Computed values

[BLYP] ordered GaTe0.5Se0.5, sheet: mixing enthalpy ΔH_mix with respect to GaTe and GaSe in the same 2D structure = 10.70 meV per atom